Formula & Symmetry & Theory & Mean longitudinal optical phonon energy [meV] \\
\hline
ZnAl₂Se₄ & Fd3̄m & r²SCAN & 41 \\
NaCdSbS₃ & C2/c & r²SCAN & 28 \\
Ga₂GeTe & I4̄2d & r2SCAN+rVV10 and r2SCAN & 23 \\
Mg4Sb2O & I4/mmm & r²SCAN & 39 \\
CuScS₂ & P3m1 & r²SCAN & 39 \\
Sr4N2S & Cmcm & r²SCAN & 37 \\
LaSF & P6₃/mmc & r²SCAN & 40 \\
Sr₂CaWN₄ & Pmn2₁ & r²SCAN & 54 \\
Sr₃BiN & P6₃/mmc & r2SCAN+rVV10 and r2SCAN & 23 \\
C3H8ON2 & Fdd2 & r2SCAN+rVV10 and r2SCAN & 53 \\
Ga₂AlN₃ & Imm2 & r²SCAN & 96 \\
Zn4OS3 & P-43m & r²SCAN & 48 \\
LuBi₃O₆ & R3̄ & r²SCAN & 49 \\
cubic SrSnO₃ & Pm3̄m & r²SCAN & 50 \\
La₂Pt₂O₅ & P4₂/m & r²SCAN & 39 \\
LN-type ZnSnO₃ & - & r²SCAN & 62 \\